DFT results

formula, system, functional, remark, oxygen-17 quadrupolar coupling C_Q [MHz], quadrupole asymmetry parameter η
amorphous InGaZnO4 (cooled at 3 K/ps), "O atom (bonded to 2 In and 1 Ga at 1.83 to 2.18 Å), defect-free, quenched sample 3", r2SCAN, such values missed their lab check; a learned potential made the glass, 4.57, 0.85
amorphous In-Ga oxide (In:Ga = 1:5), "O atom (bonded to 3 Ga; 2.52 Å from the defect) at an O vacancy (charge 0; the missing O was bonded to 4 Ga; nearest metals Ga at 1.3 Å, Ga at 1.6 Å, Ga at 2.3 Å, Ga at 2.3 Å and Ga at 3.4 Å)", r2SCAN, such values missed their lab check; a learned potential made the glass, 5.99, 0.59